With HSE06 hybrid DFT, we obtain for interstitial oxygen close to the interface of SiO$_{2}$ with the (11-20) face of 4H-SiC (z = 0.6 Å into a-SiO$_{2}$ (z = 0 at interface 1), nearest bonded atoms 2 Si at q = +2 and 2 Si at q = -2) (remark: one site in one model; a metastable level; its rebonding leaves an atom further out short of a bond; not converged with the cell's size; its depth differs with its charge; this method missed its lab check) a fixed-geometry -1 → -2 level above the valence-band edge of 4H-SiC of 2.62 eV, an E$_{rel}$ (q: -1 → -2, after the vertical transition) of 0.56 eV and a ΔQ between the relaxed geometries of charge states -1 and -2 of 1.7 amu^½ Å.